Relaxed structures from a DFT study of Mn substituting for Ti at the coincidence interface of C54 TiSi2(001) with bcc Ta(110)

They can include metastable forms and reference structures, such as a clean host or a free molecule. Learned potentials proposed many of the starting structures, and made any amorphous part.

A periodic cell (MnSi72Ta60Ti35, net moment 1.5 μB), relaxed in r2SCAN with the first 33 atoms held:
168
Lattice="7.1153 4.1324 0 -7.2 12.3972 0 -0.6965 -0.1469 22.2986" pbc="T T T"
Ta 2.035 4.507 18.835
Ta 0.564 1.54 19.219
Ta -2.115 6.433 19.221
Ta 0.659 7.025 19.24
Ta 3.507 7.469 19.218
Ta -0.79 9.544 19.167
Ta -2.353 11.867 19.162
Ta -3.794 14.383 19.241
Ta -1.022 14.981 19.207
Ta -0.773 4.052 19.287
Ta 4.842 4.965 19.277
Ta -3.633 8.828 19.296
Ta 0.491 12.584 19.294
Ta 2.095 10.055 19.424
Ta -5.242 11.346 19.424
Si 4.44 3.232 21.324
Si -0.367 5.791 21.334
Si -2.848 10.268 21.32
Si -0.292 11.151 21.319
Si 2.057 1.671 21.457
Si -0.278 2.968 21.527
Ti 2.036 4.512 21.451
Si 4.355 6.055 21.519
Si -3.042 7.256 21.472
Si 2.013 7.353 21.452
Si -0.079 14.169 21.454
Ti -0.282 0.277 21.595
Ti -2.762 4.611 21.595
Ti -0.439 8.493 21.567
Ti -2.695 12.928 21.564
Ti -5.122 8.642 21.68
Si 1.973 9.988 21.915
Si -5.097 11.433 21.916
Si 3.96 3.988 1.305
Si 1.467 5.311 1.296
Ti -0.88 6.694 1.339
Ti -0.891 15.004 1.312
Ti 1.556 2.564 1.397
Si -0.793 3.953 1.391
Si 6.219 5.353 1.369
Ti 3.871 6.734 1.395
Si 1.519 8.1 1.381
Si -0.948 9.431 1.366
Si -0.822 12.26 1.358
Si -3.285 13.596 1.376
Si -3.225 8.106 1.49
Si 3.882 9.44 1.523
Ti -3.178 10.826 1.532
Ti 1.407 10.86 1.518
Si -5.651 12.255 1.517
Si 1.446 13.58 1.464
Ti 3.873 2.599 3.514
Si 1.538 3.993 3.509
Si 6.283 3.978 3.502
Si -0.933 5.312 3.54
Si 3.812 5.304 3.498
Ti 1.479 6.692 3.5
Si -0.871 8.109 3.53
Ti -0.901 10.852 3.533
Si -0.949 13.605 3.481
Si 1.465 1.218 3.583
Ti -0.884 2.58 3.555
Ti -3.258 6.702 3.614
Si 3.895 8.089 3.599
Si -3.291 9.435 3.635
Si 1.445 9.414 3.573
Ti -5.652 10.842 3.589
Si 1.514 12.247 3.591
Si -3.259 12.262 3.578
Ti 5.038 4.653 5.638
Si 0.263 7.4 5.63
Ti 0.247 12.911 5.644
Si -2.111 14.253 5.611
Si 0.193 15.691 5.647
Si 0.331 1.912 5.722
Si 2.63 3.242 5.673
Ti 0.295 4.61 5.665
Si 2.685 6.038 5.652
Si 4.985 7.376 5.731
Ti 2.653 8.768 5.726
Si -4.441 10.167 5.702
Si 0.312 10.186 5.681
Si -2.15 11.492 5.703
Si 2.608 11.521 5.689
Ti -4.506 12.909 5.679
Si -2.027 6.007 5.786
Ti -2.084 8.743 5.778
Si 5.091 3.197 7.665
Si 0.209 6.066 7.654
Si 0.211 14.313 7.701
Si 2.693 1.881 7.834
Ti 2.505 4.66 7.818
Si 5.016 5.991 7.823
Ti -4.357 8.766 7.801
Ti 0.292 8.846 7.804
Si 2.681 10.229 7.819
Si -4.587 11.531 7.789
Si 0.212 11.552 7.819
Ti -2.143 12.899 7.836
Ti 0.287 0.492 7.871
Si 0.161 3.236 7.923
Si 2.522 7.322 7.856
Ti -2.198 4.613 8.007
Si -2.01 10.207 7.952
Si -2.058 7.294 8.051
Si 3.908 3.75 9.595
Si -5.789 9.494 9.637
Mn -3.486 10.94 9.701
Ti 0.674 7.012 9.882
Si 2.741 8.82 9.85
Ti 1.495 11.042 9.948
Ti -0.949 14.898 9.885
Ti 1.401 2.257 9.973
Ti 3.789 6.513 9.984
Si 6.009 5.148 10.101
Si -5.652 11.996 10.103
Si -1.128 12.012 10.13
Si -3.243 13.58 10.109
Si -0.921 3.861 10.212
Si -1.906 6.226 10.312
Si -3.488 8.604 10.306
Si -0.598 9.408 10.284
Si 1.864 4.736 10.475
Ta 4.234 3.593 12.098
Ta -5.683 9.914 12.108
Ta -2.896 4.804 12.215
Ta -1.421 7.905 12.245
Ta 1.385 8.55 12.172
Ta -2.799 10.419 12.161
Ta -1.445 2.392 12.295
Ta -0.085 5.469 12.259
Ta -0.014 11.011 12.32
Ta -7.207 12.34 12.28
Ta -4.388 12.874 12.253
Ta -1.506 13.493 12.308
Ta -4.274 7.315 12.352
Ta 1.385 3.05 12.498
Ta 2.751 6.076 12.484
Ta 0.649 1.404 14.645
Ta -0.773 3.958 14.616
Ta 2.09 4.493 14.633
Ta 4.927 5.034 14.58
Ta -2.191 6.429 14.599
Ta 0.643 7.03 14.586
Ta 3.534 7.592 14.631
Ta -3.634 8.916 14.604
Ta -0.781 9.477 14.601
Ta 2.043 10.022 14.627
Ta -5.083 11.345 14.57
Ta -2.235 11.94 14.568
Ta 0.655 12.524 14.609
Ta -3.672 14.389 14.562
Ta -0.835 14.968 14.599
Ta -1.495 2.427 16.925
Ta 1.325 2.913 16.865
Ta 4.206 3.506 16.872
Ta -2.907 4.939 16.912
Ta -0.09 5.501 16.885
Ta 2.815 6.08 16.859
Ta -1.494 7.953 16.885
Ta 1.353 8.567 16.931
Ta -5.813 9.875 16.947
Ta -2.985 10.405 16.889
Ta -0.093 11.008 16.912
Ta -7.285 12.329 16.901
Ta -4.435 12.838 16.915
Ta -1.579 13.447 16.869
Ta -4.374 7.406 16.95

A periodic cell (MnSi72Ta60Ti35, net moment 1.9 μB), relaxed in r2SCAN with the first 33 atoms held:
168
Lattice="7.1153 4.1324 0 -7.2 12.3972 0 -0.6965 -0.1469 22.2986" pbc="T T T"
Ta 2.035 4.507 18.835
Ta 0.564 1.54 19.219
Ta -2.115 6.433 19.221
Ta 0.659 7.025 19.24
Ta 3.507 7.469 19.218
Ta -0.79 9.544 19.167
Ta -2.353 11.867 19.162
Ta -3.794 14.383 19.241
Ta -1.022 14.981 19.207
Ta -0.773 4.052 19.287
Ta 4.842 4.965 19.277
Ta -3.633 8.828 19.296
Ta 0.491 12.584 19.294
Ta 2.095 10.055 19.424
Ta -5.242 11.346 19.424
Si 4.44 3.232 21.324
Si -0.367 5.791 21.334
Si -2.848 10.268 21.32
Si -0.292 11.151 21.319
Si 2.057 1.671 21.457
Si -0.278 2.968 21.527
Ti 2.036 4.512 21.451
Si 4.355 6.055 21.519
Si -3.042 7.256 21.472
Si 2.013 7.353 21.452
Si -0.079 14.169 21.454
Ti -0.282 0.277 21.595
Ti -2.762 4.611 21.595
Ti -0.439 8.493 21.567
Ti -2.695 12.928 21.564
Ti -5.122 8.642 21.68
Si 1.973 9.988 21.915
Si -5.097 11.433 21.916
Si 3.994 4.009 1.294
Si 1.5 5.338 1.294
Ti -0.846 6.721 1.335
Ti -0.859 15.027 1.313
Ti 1.589 2.585 1.389
Si -0.759 3.979 1.381
Si 6.254 5.378 1.371
Ti 3.903 6.763 1.393
Si 1.547 8.131 1.375
Si -0.913 9.459 1.377
Si -0.788 12.284 1.353
Si -3.258 13.615 1.381
Si -3.191 8.136 1.49
Si 3.913 9.475 1.524
Ti -3.146 10.851 1.531
Ti 1.441 10.891 1.525
Si -5.622 12.28 1.518
Si 1.48 13.608 1.473
Ti -0.808 2.613 3.549
Ti 3.959 2.63 3.506
Si 1.614 4.02 3.482
Si 6.362 4.007 3.497
Si -0.867 5.345 3.535
Si 3.898 5.336 3.49
Ti 1.554 6.723 3.489
Si -0.802 8.143 3.523
Ti -0.824 10.886 3.538
Si -0.867 13.634 3.488
Si 1.552 1.251 3.58
Ti -3.182 6.733 3.622
Si 3.97 8.122 3.596
Si 1.521 9.447 3.578
Si -3.217 9.469 3.65
Ti -5.566 10.873 3.599
Si -3.173 12.297 3.578
Si 1.595 12.279 3.599
Si 2.723 3.294 5.64
Ti 0.393 4.649 5.628
Ti 5.133 4.705 5.63
Si 2.789 6.077 5.621
Si 0.355 7.451 5.611
Si -6.826 11.609 5.642
Si -2.014 14.303 5.616
Si 0.426 1.961 5.701
Si -2.039 3.294 5.74
Si -4.402 7.443 5.708
Ti 2.745 8.81 5.727
Si -4.344 10.229 5.736
Si 0.411 10.236 5.675
Si -2.053 11.55 5.718
Ti -4.414 12.944 5.683
Ti 0.347 12.966 5.658
Si -1.933 6.049 5.806
Ti -1.981 8.797 5.782
Si 0.349 6.076 7.601
Si 5.178 3.27 7.673
Si 0.324 14.396 7.696
Ti 0.415 0.573 7.84
Si 2.866 1.956 7.77
Ti 2.647 4.702 7.788
Si 5.169 6.05 7.824
Si 2.632 7.337 7.841
Ti -4.221 8.817 7.831
Ti 0.432 8.88 7.793
Si 2.812 10.276 7.82
Si 0.375 11.611 7.818
Si 0.287 3.277 7.917
Si -1.863 10.261 7.925
Si -4.406 11.602 7.873
Ti -2.005 12.986 7.867
Ti -2.044 4.653 8.045
Si -1.889 7.357 8.052
Si 4.125 3.993 9.625
Si -5.588 9.705 9.628
Mn 1.714 2.462 9.698
Ti 0.563 7.003 9.841
Si 2.67 8.773 9.823
Ti -0.856 15.054 9.883
Ti 3.884 6.563 9.979
Ti -3.087 11.147 9.991
Ti 1.616 11.088 9.955
Si -0.714 1.257 10.123
Si -5.668 12.258 10.104
Si -0.577 12.425 10.093
Si -3.272 13.83 10.104
Si -0.592 9.468 10.185
Si -0.808 3.882 10.277
Si -1.978 6.295 10.345
Si 1.85 4.744 10.395
Si -3.498 8.634 10.405
Ta 4.024 3.474 12.093
Ta -5.923 9.764 12.125
Ta 1.183 2.956 12.236
Ta -2.98 4.833 12.19
Ta 1.303 8.58 12.161
Ta -1.604 2.386 12.324
Ta -0.147 5.486 12.254
Ta -1.471 7.95 12.265
Ta -0.198 10.995 12.271
Ta -7.361 12.27 12.322
Ta -4.486 12.88 12.259
Ta -1.688 13.423 12.274
Ta 2.667 6.061 12.43
Ta -4.355 7.307 12.421
Ta -3.046 10.318 12.48
Ta -3.805 14.397 14.544
Ta 0.55 1.414 14.593
Ta -0.842 3.953 14.588
Ta 1.991 4.473 14.576
Ta 4.811 5.004 14.573
Ta -2.247 6.412 14.602
Ta 0.585 7.016 14.571
Ta 3.461 7.583 14.611
Ta -0.855 9.47 14.622
Ta 1.965 10.005 14.638
Ta -5.216 11.343 14.599
Ta -2.347 11.948 14.645
Ta 0.529 12.484 14.605
Ta -0.962 14.928 14.605
Ta -3.744 8.897 14.667
Ta 1.267 2.923 16.845
Ta 2.767 6.073 16.841
Ta -1.535 2.427 16.917
Ta 4.145 3.504 16.862
Ta -2.944 4.932 16.912
Ta -0.128 5.488 16.874
Ta -1.531 7.944 16.898
Ta 1.317 8.556 16.919
Ta -3.048 10.411 16.921
Ta -0.143 11.003 16.915
Ta -7.341 12.331 16.889
Ta -4.502 12.844 16.918
Ta -1.64 13.45 16.887
Ta -4.419 7.391 16.973
Ta -5.876 9.872 16.959

A periodic cell (MnSi72Ta60Ti35, net moment 2 μB), relaxed in r2SCAN with the first 33 atoms held:
168
Lattice="7.1153 4.1324 0 -7.2 12.3972 0 -0.6965 -0.1469 22.2986" pbc="T T T"
Ta 2.035 4.507 18.835
Ta 0.564 1.54 19.219
Ta -2.115 6.433 19.221
Ta 0.659 7.025 19.24
Ta 3.507 7.469 19.218
Ta -0.79 9.544 19.167
Ta -2.353 11.867 19.162
Ta -3.794 14.383 19.241
Ta -1.022 14.981 19.207
Ta -0.773 4.052 19.287
Ta 4.842 4.965 19.277
Ta -3.633 8.828 19.296
Ta 0.491 12.584 19.294
Ta 2.095 10.055 19.424
Ta -5.242 11.346 19.424
Si 4.44 3.232 21.324
Si -0.367 5.791 21.334
Si -2.848 10.268 21.32
Si -0.292 11.151 21.319
Si 2.057 1.671 21.457
Si -0.278 2.968 21.527
Ti 2.036 4.512 21.451
Si 4.355 6.055 21.519
Si -3.042 7.256 21.472
Si 2.013 7.353 21.452
Si -0.079 14.169 21.454
Ti -0.282 0.277 21.595
Ti -2.762 4.611 21.595
Ti -0.439 8.493 21.567
Ti -2.695 12.928 21.564
Ti -5.122 8.642 21.68
Si 1.973 9.988 21.915
Si -5.097 11.433 21.916
Si 3.97 3.99 1.305
Si 1.476 5.316 1.306
Ti -0.87 6.695 1.339
Ti -0.88 15.009 1.312
Ti 1.566 2.572 1.406
Si -0.78 3.958 1.391
Si 6.23 5.357 1.371
Ti 3.88 6.739 1.394
Si 1.525 8.103 1.38
Si -0.937 9.433 1.376
Si -0.811 12.267 1.359
Si -3.278 13.601 1.383
Si -3.214 8.117 1.484
Si 3.894 9.445 1.517
Ti -3.167 10.836 1.534
Ti 1.417 10.868 1.518
Si -5.64 12.264 1.52
Si 1.458 13.592 1.467
Ti 3.902 2.608 3.521
Si 1.55 4.002 3.532
Si 6.317 3.982 3.499
Si -0.905 5.306 3.548
Si 3.838 5.311 3.493
Ti 1.501 6.703 3.512
Si -0.835 8.108 3.532
Ti -0.875 10.859 3.538
Si -0.919 13.612 3.486
Si 1.499 1.225 3.595
Ti -0.859 2.583 3.555
Ti -3.233 6.707 3.599
Si 3.917 8.096 3.591
Si -3.268 9.444 3.633
Si 1.465 9.42 3.571
Ti -5.618 10.853 3.597
Si -3.227 12.273 3.591
Si 1.535 12.256 3.586
Ti 5.076 4.661 5.625
Si 2.724 6.035 5.639
Si -2.07 14.257 5.618
Si 0.365 1.931 5.721
Si 2.667 3.253 5.675
Ti 0.321 4.655 5.731
Si -4.466 7.409 5.669
Si 0.276 7.376 5.678
Si 5.016 7.389 5.721
Ti 2.67 8.768 5.713
Si -4.393 10.197 5.717
Si 0.341 10.183 5.677
Si -2.103 11.509 5.723
Si -6.884 11.574 5.652
Ti -4.469 12.919 5.708
Ti 0.294 12.925 5.651
Si -1.995 6.027 5.753
Ti -2.041 8.758 5.758
Si 5.144 3.214 7.652
Si 0.296 14.338 7.694
Ti 2.552 4.663 7.801
Si 5.078 5.997 7.801
Si 0.215 6.122 7.828
Si 2.603 7.295 7.81
Ti -4.306 8.775 7.795
Ti 0.402 8.829 7.828
Si 2.729 10.251 7.792
Si 0.32 11.557 7.803
Ti 0.352 0.509 7.873
Si 2.75 1.91 7.855
Si 0.198 3.253 7.917
Si -2.156 7.303 7.923
Si -1.916 10.176 7.926
Si -4.459 11.54 7.874
Ti -2.067 12.934 7.868
Ti -2.179 4.605 7.969
Si 3.989 3.838 9.571
Si -5.651 9.571 9.627
Si 2.739 8.806 9.798
Ti 3.85 6.538 9.947
Mn 1.029 6.986 9.892
Ti -0.899 14.962 9.867
Ti 1.413 2.328 9.962
Si -1.308 6.249 9.976
Ti -3.135 11.075 9.979
Ti 1.573 11.051 9.951
Si 6.071 5.177 10.101
Si -5.65 12.035 10.141
Si -0.652 12.337 10.078
Si -3.263 13.76 10.144
Si -0.939 3.795 10.158
Si -0.576 9.406 10.179
Si -3.499 8.543 10.355
Si 1.941 4.766 10.461
Ta 4.208 3.568 12.082
Ta -2.85 4.892 12.065
Ta 1.383 8.579 12.141
Ta -5.853 9.827 12.119
Ta -0.036 5.495 12.208
Ta -1.446 7.857 12.159
Ta -1.444 2.434 12.287
Ta -0.18 10.951 12.257
Ta -7.24 12.343 12.3
Ta -4.426 12.86 12.276
Ta -1.628 13.413 12.291
Ta -4.372 7.304 12.424
Ta 1.393 3.08 12.485
Ta 2.791 6.133 12.451
Ta -3.001 10.25 12.462
Ta -2.192 6.421 14.533
Ta 0.644 7.03 14.541
Ta 0.623 1.418 14.645
Ta -0.768 3.981 14.586
Ta 2.089 4.519 14.614
Ta 4.916 5.055 14.565
Ta 3.541 7.62 14.594
Ta -0.826 9.442 14.594
Ta 2.004 9.993 14.622
Ta -5.162 11.331 14.605
Ta -2.299 11.927 14.636
Ta 0.561 12.469 14.594
Ta -3.708 14.4 14.568
Ta -0.892 14.948 14.597
Ta -3.714 8.879 14.656
Ta 2.812 6.09 16.846
Ta -1.498 2.442 16.915
Ta 1.315 2.928 16.86
Ta 4.194 3.518 16.87
Ta -2.908 4.944 16.888
Ta -0.09 5.503 16.871
Ta -1.507 7.939 16.881
Ta 1.343 8.559 16.907
Ta -3.021 10.398 16.916
Ta -0.128 10.993 16.911
Ta -7.305 12.331 16.896
Ta -4.465 12.838 16.926
Ta -1.611 13.448 16.878
Ta -4.403 7.385 16.963
Ta -5.856 9.863 16.957

A periodic cell (MnSi72Ta60Ti35, net moment 1.7 μB), relaxed in r2SCAN with the first 33 atoms held:
168
Lattice="7.1153 4.1324 0 -7.2 12.3972 0 -0.6965 -0.1469 22.2986" pbc="T T T"
Ta 2.035 4.507 18.835
Ta 0.564 1.54 19.219
Ta -2.115 6.433 19.221
Ta 0.659 7.025 19.24
Ta 3.507 7.469 19.218
Ta -0.79 9.544 19.167
Ta -2.353 11.867 19.162
Ta -3.794 14.383 19.241
Ta -1.022 14.981 19.207
Ta -0.773 4.052 19.287
Ta 4.842 4.965 19.277
Ta -3.633 8.828 19.296
Ta 0.491 12.584 19.294
Ta 2.095 10.055 19.424
Ta -5.242 11.346 19.424
Si 4.44 3.232 21.324
Si -0.367 5.791 21.334
Si -2.848 10.268 21.32
Si -0.292 11.151 21.319
Si 2.057 1.671 21.457
Si -0.278 2.968 21.527
Ti 2.036 4.512 21.451
Si 4.355 6.055 21.519
Si -3.042 7.256 21.472
Si 2.013 7.353 21.452
Si -0.079 14.169 21.454
Ti -0.282 0.277 21.595
Ti -2.762 4.611 21.595
Ti -0.439 8.493 21.567
Ti -2.695 12.928 21.564
Ti -5.122 8.642 21.68
Si 1.973 9.988 21.915
Si -5.097 11.433 21.916
Si 3.979 3.997 1.298
Si 1.485 5.324 1.294
Ti -0.861 6.707 1.332
Ti -0.873 15.016 1.31
Ti 1.575 2.574 1.393
Si -0.775 3.966 1.384
Si 6.239 5.366 1.37
Ti 3.888 6.749 1.392
Si 1.534 8.115 1.374
Si -0.928 9.447 1.369
Si -0.802 12.274 1.353
Si -3.27 13.606 1.378
Si -3.205 8.123 1.489
Si 3.902 9.459 1.521
Ti -3.16 10.84 1.531
Ti 1.427 10.878 1.52
Si -5.635 12.267 1.518
Si 1.466 13.597 1.47
Ti -0.84 2.596 3.549
Ti 3.922 2.615 3.509
Si 1.581 4.006 3.494
Si 6.328 3.995 3.495
Si -0.895 5.329 3.534
Si 3.86 5.32 3.492
Ti 1.523 6.707 3.49
Si -0.827 8.125 3.518
Ti -0.855 10.87 3.53
Si -0.903 13.617 3.48
Si 1.517 1.232 3.584
Ti -3.211 6.719 3.616
Si 3.939 8.108 3.594
Si 1.493 9.428 3.57
Si -3.246 9.454 3.642
Ti -5.603 10.859 3.596
Si -3.213 12.284 3.577
Si 1.563 12.263 3.595
Ti 0.348 4.628 5.644
Ti 5.091 4.677 5.634
Si 2.743 6.056 5.631
Si 0.318 7.423 5.614
Si -6.873 11.588 5.643
Si -2.051 14.278 5.609
Si 0.385 1.936 5.706
Si -2.078 3.268 5.727
Si 2.681 3.262 5.659
Si -4.442 7.418 5.697
Ti 2.708 8.789 5.726
Si -4.38 10.205 5.724
Si 0.372 10.211 5.662
Si -2.091 11.524 5.698
Ti -4.451 12.925 5.689
Ti 0.306 12.944 5.652
Si -1.971 6.033 5.797
Ti -2.017 8.774 5.769
Si 0.285 6.067 7.624
Si 5.132 3.219 7.67
Si 0.297 14.378 7.705
Ti 0.371 0.523 7.849
Si 2.79 1.928 7.816
Ti 2.589 4.677 7.794
Si 5.086 6.014 7.814
Si 2.579 7.324 7.845
Ti -4.284 8.789 7.812
Ti 0.38 8.867 7.782
Si 2.761 10.258 7.821
Si 0.319 11.584 7.801
Ti -2.069 12.952 7.838
Si 0.222 3.26 7.903
Si -1.916 10.237 7.897
Si -4.477 11.549 7.855
Ti -2.126 4.632 8.019
Si -1.966 7.336 8.046
Si 3.976 3.847 9.604
Si -5.649 9.581 9.633
Ti 0.617 7.035 9.848
Si 2.715 8.79 9.831
Mn -0.893 14.98 9.783
Ti 1.475 2.272 9.941
Ti 1.544 11.071 9.95
Ti 3.844 6.505 9.973
Ti -3.142 11.11 9.957
Si 6.112 5.133 10.07
Si -5.731 12.021 10.124
Si -0.688 12.436 10.059
Si -3.163 13.783 10.123
Si -0.852 3.861 10.233
Si -0.655 9.469 10.194
Si -1.915 6.231 10.308
Si 1.842 4.762 10.44
Si -3.486 8.577 10.363
Ta 4.144 3.542 12.085
Ta -5.842 9.835 12.113
Ta -2.93 4.805 12.186
Ta -1.463 7.907 12.248
Ta 1.317 8.595 12.151
Ta -4.444 12.884 12.234
Ta -1.477 2.371 12.273
Ta -0.113 5.505 12.258
Ta -0.19 11.018 12.255
Ta -7.275 12.304 12.299
Ta -1.628 13.461 12.299
Ta -4.35 7.289 12.397
Ta -3.004 10.289 12.447
Ta 1.321 3.079 12.457
Ta 2.716 6.1 12.451
Ta 0.605 1.418 14.632
Ta -0.804 3.96 14.607
Ta 2.051 4.508 14.619
Ta 4.885 5.039 14.566
Ta -2.226 6.416 14.595
Ta 0.611 7.033 14.573
Ta 3.503 7.594 14.612
Ta -0.838 9.468 14.613
Ta 1.982 10.01 14.627
Ta -5.171 11.346 14.589
Ta -2.314 11.939 14.632
Ta 0.556 12.486 14.595
Ta -3.733 14.397 14.555
Ta -0.905 14.951 14.6
Ta -3.717 8.888 14.655
Ta 2.795 6.085 16.849
Ta -1.513 2.43 16.918
Ta 1.296 2.923 16.859
Ta 4.179 3.512 16.867
Ta -2.925 4.934 16.907
Ta -0.108 5.5 16.884
Ta -1.52 7.945 16.896
Ta 1.329 8.563 16.918
Ta -3.028 10.405 16.913
Ta -0.13 11.004 16.911
Ta -7.311 12.33 16.895
Ta -4.473 12.843 16.916
Ta -1.619 13.452 16.88
Ta -4.409 7.391 16.964
Ta -5.857 9.869 16.954

A periodic cell (MnSi72Ta60Ti35, net moment 2.2 μB), relaxed in r2SCAN with the first 33 atoms held:
168
Lattice="7.1153 4.1324 0 -7.2 12.3972 0 -0.6965 -0.1469 22.2986" pbc="T T T"
Ta 2.035 4.507 18.835
Ta 0.564 1.54 19.219
Ta -2.115 6.433 19.221
Ta 0.659 7.025 19.24
Ta 3.507 7.469 19.218
Ta -0.79 9.544 19.167
Ta -2.353 11.867 19.162
Ta -3.794 14.383 19.241
Ta -1.022 14.981 19.207
Ta -0.773 4.052 19.287
Ta 4.842 4.965 19.277
Ta -3.633 8.828 19.296
Ta 0.491 12.584 19.294
Ta 2.095 10.055 19.424
Ta -5.242 11.346 19.424
Si 4.44 3.232 21.324
Si -0.367 5.791 21.334
Si -2.848 10.268 21.32
Si -0.292 11.151 21.319
Si 2.057 1.671 21.457
Si -0.278 2.968 21.527
Ti 2.036 4.512 21.451
Si 4.355 6.055 21.519
Si -3.042 7.256 21.472
Si 2.013 7.353 21.452
Si -0.079 14.169 21.454
Ti -0.282 0.277 21.595
Ti -2.762 4.611 21.595
Ti -0.439 8.493 21.567
Ti -2.695 12.928 21.564
Ti -5.122 8.642 21.68
Si 1.973 9.988 21.915
Si -5.097 11.433 21.916
Si 3.979 3.987 1.297
Si 1.486 5.314 1.293
Ti -0.86 6.7 1.335
Ti -0.875 15.006 1.313
Ti 1.574 2.564 1.394
Si -0.775 3.956 1.383
Si 6.238 5.355 1.371
Ti 3.888 6.741 1.39
Si 1.534 8.109 1.373
Si -0.927 9.441 1.374
Si -0.8 12.265 1.355
Si -3.271 13.594 1.381
Si -3.206 8.117 1.489
Si 3.902 9.453 1.52
Ti -3.16 10.832 1.533
Ti 1.428 10.871 1.523
Si -5.635 12.256 1.521
Si 1.464 13.587 1.474
Ti -0.834 2.582 3.548
Ti 3.929 2.602 3.511
Si 1.585 3.994 3.495
Si 6.337 3.979 3.499
Si -0.888 5.316 3.534
Si 3.866 5.307 3.485
Ti 1.527 6.697 3.486
Si -0.825 8.117 3.52
Ti -0.849 10.861 3.538
Si -0.896 13.607 3.491
Si 1.525 1.22 3.588
Ti -3.206 6.709 3.614
Si 3.943 8.098 3.587
Si -3.243 9.445 3.647
Si 1.495 9.419 3.572
Ti -5.595 10.847 3.605
Si -3.204 12.27 3.586
Si 1.572 12.252 3.602
Ti 0.351 4.612 5.647
Ti 5.088 4.659 5.625
Si 2.747 6.037 5.623
Si 0.327 7.412 5.612
Si -2.051 14.261 5.619
Si 0.385 1.91 5.713
Si 2.683 3.241 5.652
Si -2.077 3.255 5.716
Si -4.43 7.39 5.709
Ti 2.718 8.769 5.723
Si -4.376 10.183 5.735
Si 0.38 10.192 5.669
Si -2.082 11.514 5.718
Si -6.866 11.569 5.653
Ti -4.449 12.906 5.701
Ti 0.316 12.922 5.66
Si -1.966 6.017 5.786
Ti -2.012 8.756 5.777
Si 0.293 6.069 7.621
Si 5.135 3.226 7.66
Si 0.305 14.341 7.7
Si 2.763 1.901 7.826
Ti 2.56 4.66 7.78
Si 5.094 6.013 7.798
Si 2.595 7.29 7.84
Ti -4.249 8.761 7.826
Ti 0.406 8.845 7.786
Si 2.77 10.205 7.826
Si 0.354 11.556 7.824
Ti 0.349 0.506 7.873
Si 0.208 3.235 7.889
Si -1.893 10.213 7.912
Si -4.438 11.539 7.876
Ti -2.041 12.94 7.866
Ti -2.114 4.612 8.002
Si -1.955 7.297 8.032
Si 3.962 3.851 9.587
Si -5.649 9.547 9.631
Mn 3.869 6.431 9.824
Ti 1.46 2.297 9.938
Ti 0.629 7.054 9.853
Si 2.759 8.617 9.89
Ti -0.905 14.978 9.867
Ti 1.6 10.939 9.976
Ti -3.114 11.06 9.975
Si 6.045 5.221 10.064
Si -5.648 12.025 10.14
Si -0.636 12.331 10.076
Si -3.249 13.75 10.126
Si -0.801 3.9 10.218
Si -0.667 9.451 10.194
Si -1.872 6.2 10.271
Si 1.847 4.779 10.406
Si -3.526 8.56 10.394
Ta 4.126 3.519 12.087
Ta -5.873 9.875 12.121
Ta -2.959 4.863 12.177
Ta -1.504 7.907 12.239
Ta 1.272 8.62 12.183
Ta -1.496 2.438 12.255
Ta -0.091 5.551 12.253
Ta 2.737 6.187 12.34
Ta -0.204 10.994 12.281
Ta -7.292 12.368 12.274
Ta -4.463 12.905 12.27
Ta -1.649 13.428 12.28
Ta 1.296 3.114 12.436
Ta -4.387 7.33 12.46
Ta -3.03 10.3 12.479
Ta 4.867 5.068 14.531
Ta 0.589 1.436 14.624
Ta -0.809 3.979 14.586
Ta 2.055 4.538 14.584
Ta -2.232 6.427 14.592
Ta 0.609 7.04 14.566
Ta 3.484 7.604 14.587
Ta -0.86 9.47 14.625
Ta -5.191 11.364 14.599
Ta -2.325 11.963 14.641
Ta 0.536 12.499 14.606
Ta -3.745 14.426 14.557
Ta -0.922 14.973 14.586
Ta -3.739 8.903 14.669
Ta 1.968 10.014 14.655
Ta 2.792 6.091 16.838
Ta -1.515 2.44 16.908
Ta 1.292 2.939 16.852
Ta 4.176 3.529 16.857
Ta -2.932 4.937 16.899
Ta -0.111 5.5 16.875
Ta -1.529 7.944 16.901
Ta 1.322 8.563 16.92
Ta -3.036 10.414 16.921
Ta -0.141 11.009 16.921
Ta -7.321 12.342 16.89
Ta -4.481 12.856 16.92
Ta -1.623 13.464 16.878
Ta -4.419 7.394 16.977
Ta -5.869 9.883 16.958
